* Ru₅₀Ti₅₀ (amorphous), nonmagnetic calculation: r2SCAN (remark: a learned potential made the glass) mean Bader charge of Ru -1.29 e, mean Bader charge of Ti 1.29 e